binary-encounter-Bethe (BEB) theory on G0W0 levels//ωB97X-D3(BJ) run on gaseous RhCp(CO)(CNMe), name: carbonyl(cyclopentadienyl)(methyl isocyanide)rhodium (remark: not checked against measurements) finished: total electron-impact ionization cross section Q_ion(50 eV) = 28.3 Å², total electron-impact ionization cross section Q_ion(70 eV) = 29.8 Å², total electron-impact ionization cross section Q_ion(100 eV) = 29.1 Å², total electron-impact ionization cross section Q_ion(200 eV) = 23.4 Å², total electron-impact ionization cross section Q_ion(500 eV) = 13.9 Å², total electron-impact ionization cross section Q_ion(1000 eV) = 8.44 Å²